Computed values

Hf3Ni2Ge3 in Cmcm, No. 63; r2SCAN meta-GGA; unscreened intraband plasma energy 3.26 eV; minimum principal-axis bare plasma energy ħω_p,min 2.92 eV; energy of the lowest-lying plasmon 18.82 eV; α_s (opaque sample) 49 %; visible light transmittance of a 10 nm film 27 %; energy width ΔE of the hyperbolic window 0.00 eV
ScPTe in Pmm2, No. 25; r2SCAN+rVV10; unscreened intraband plasma energy 2.17 eV; minimum principal-axis bare plasma energy ħω_p,min 0.25 eV; energy of the lowest-lying plasmon 16.94 eV; α_s (opaque sample) 60 %; visible light transmittance of a 10 nm film 33 %; energy width ΔE of the hyperbolic window 0.06 eV
HoOsB4 in Pbam; r2SCAN meta-GGA; unscreened intraband plasma energy 3.00 eV; minimum principal-axis bare plasma energy ħω_p,min 2.69 eV; energy of the lowest-lying plasmon 21.79 eV; α_s (opaque sample) 55 %; visible light transmittance of a 10 nm film 34 %; energy width ΔE of the hyperbolic window 0.00 eV
La2Pd4Sn3Sb in P-4m2; r2SCAN meta-GGA; unscreened intraband plasma energy 4.26 eV; minimum principal-axis bare plasma energy ħω_p,min 3.05 eV; energy of the lowest-lying plasmon 11.99 eV; plasmonic quality factor −ε_1/ε_2 at 633 nm 0.30; α_s (opaque sample) 43 %; visible light transmittance of a 10 nm film 38 %